Simulation summary

pyrite PdSe2(001) surface, 15.8 Å film | MACE-MPA-0 (machine-learned potential) | surface energy 0.19 J/m²
AuCuSn2 (No. 164) | PBEsol | density of states within about 0.2 eV of the Fermi level 0.321 states/eV per atom | shear modulus (Hill average) 31.99 GPa | Young's modulus (Hill average) 86.09 GPa | elastic constant C11 122.4 GPa | elastic constant C12 82.71 GPa | elastic constant C13 63.65 GPa